We ran PBEsol with a finer k-mesh on r²SCAN+rVV10 geometries on a shorted capacitor of polar (Pca21) ZrO2 (111) between Ru(0001) electrodes (6 cation planes thick, hcp Ru strained to fit the film, abrupt single-domain model, polarization counted from cubic fluorite, with 1 O added for each outermost cation at its top interface) (remark: not checked against measurements) and found that its areal energy difference ΔE/A (polarised up minus polarised down) is -0.39 J/m2.
We ran PBEsol on r²SCAN+rVV10 geometries on a polar orthorhombic Hf₀.₅Zr₀.₅O₂(111) thin film (space group Pca2_1) with platinum (111) top and bottom electrodes shorted together (6 cation planes thick, ordered alloy, fcc Pt strained to fit the film, abrupt single-domain model, polarization counted from cubic fluorite, with Si in place of all the outermost cations at its top interface) (remark: not checked against measurements; an electrode reconstructed; an energy is sensitive to the k-mesh) and found that its areal energy difference ΔE/A (polarised up minus polarised down) is 0.65 J/m2.
We ran LDA on r²SCAN+rVV10 geometries on a short-circuited RuO₂(100)/Hf₀.₅Zr₀.₅O₂(001)/RuO₂(100) capacitor with a polar Pca2_1 film and O-terminated electrodes (8 cation planes thick, ordered alloy, rutile RuO2 strained to fit the film, abrupt single-domain model, polarization counted from cubic fluorite, with 1 O added for each outermost cation at its top interface) (remark: not checked against measurements; an energy is sensitive to spin) and found that its areal energy difference ΔE/A (polarised up minus polarised down) is -0.92 J/m2.
When a shorted PbTiO₃-based FeCAP (P4mm phase, (001) orientation) with Rh(001) electrodes (film 16 cation planes thick, bottom/top terminal layers TiO₂/PbO, fcc Rh electrodes adopting the film's in-plane lattice parameter, abrupt, single-domain) is calculated with r²SCAN+rVV10 (remark: not checked against measurements), the areal energy difference ΔE/A (polarised up minus polarised down) is -0.85 J/m2.
When a shorted capacitor of wurtzite Al0.67Sc0.33N (0001) on Mo(110) and under Ru(0001) (8 cation planes thick, ordered alloy with zigzag chains of the rarer cation, bcc Mo and hcp Ru strained to fit the film, abrupt single-domain model) is calculated with PBEsol on r²SCAN+rVV10 geometries (remark: not checked against measurements; an energy is sensitive to the k-mesh), the areal energy difference ΔE/A (polarised up minus polarised down) is -0.60 J/m2.
When a shorted capacitor of polar (Pca21) Hf0.5Zr0.5O2 (001) between Mo(110) electrodes (8 cation planes thick, ordered alloy, bcc Mo strained to fit the film, abrupt single-domain model, polarization counted from cubic fluorite, with Pt in place of the metal of the electrode's first plane at its top interface) is calculated with PBEsol with a finer k-mesh on r²SCAN+rVV10 geometries (remark: not checked against measurements; an electrode reconstructed), the areal energy difference ΔE/A (polarised up minus polarised down) is -1.18 J/m2.
We ran spin-polarized r²SCAN+rVV10 on geometries relaxed without spin on a shorted capacitor of polar (Pca21) HfO2 (001) between Ti-ended TiN(111) electrodes (8 cation planes thick, rock-salt TiN strained to fit the film, abrupt single-domain model, polarization counted from cubic fluorite, with 1 O added for each outermost cation at its top interface) (remark: not checked against measurements) and found that its areal energy difference ΔE/A (polarised up minus polarised down) is -0.38 J/m2.
When a shorted capacitor of polar (Pca21) Hf0.5Zr0.5O2 (001) between O-ended IrO2(100) electrodes (8 cation planes thick, ordered alloy, rutile IrO2 strained to fit the film, abrupt single-domain model, polarization counted from cubic fluorite, with 1 O added for each outermost cation at its top interface) is calculated with LDA on r²SCAN+rVV10 geometries (remark: not checked against measurements), the areal energy difference ΔE/A (polarised up minus polarised down) is -1.03 J/m2.